First-principles data

Ti3WRu4 (space group R-3m), (11-20) surface, 6.5 Å film by DFT-HSE06 (remark: doubtful: it includes the strain energy of another functional's geometry) => specific surface energy 2.63 J m⁻²
ZnVO3(010) slab (space group #63), d_slab = 5.1 Å by DFT-PBEsol => E_vac − E_CBM 4.76 eV
CrRh2 (space group P63/mmc), (0001) surface, 12.7 Å film by DFT-HSE06 => calculated band gap 0.00 eV
Sc2PS (space group #59) by HSEsol => average DOS within approximately ±0.4 eV of the Fermi level 0.292 states/eV per atom
Sc3In2Al2N7 (space group #166) by MACE-MPA-0 (machine-learned potential) => elastic modulus C44 117.3 GPa, Hill-averaged Poisson ratio 0.244
BaZn2(110) slab (space group #74), d_slab = 4.2 Å by DFT-PBEsol => average DOS within approximately ±0.2 eV of the Fermi level 0.613 states/eV per atom
Sr5Ge2Sb (space group Fmmm) by SCAN+rVV10 => average DOS within approximately ±0.4 eV of the Fermi level 0.288 states/eV per atom
La2Ni2In(100) slab (space group #127), d_slab = 7.5 Å by PET-OMat-S (machine-learned potential) => specific surface energy 0.95 J m⁻²
Cu11Al (space group P-62m), (10-10) surface, 7.6 Å film by DFT-r2SCAN => WF 4.43 eV
Ag2CuAl4 (space group #44), V(Al)^{0} (next to 2 Ag and 10 Al), 35-atom host supercell, chemical potentials taken from the elemental phases by MACE-MPA-0 (machine-learned potential) => formation energy 0.31 eV
YNi3AuB (space group #162), Ga(B), substitution level 1/6 by DFT-r2SCAN => substitution energy 1.69 eV
Mg4IrPtSi2 (space group #187), V(Pt)^{0}, supercell size: 32 atoms by vdW-DF2 => average DOS within approximately ±0.4 eV of the Fermi level 0.219 states/eV per atom